First-principles data

When potassium cadmium oxide (K<sub>2</sub>Cd<sub>2</sub>O<sub>3</sub>) (#14) is calculated with r2SCAN, the electronic permittivity by r2SCAN is 4.18.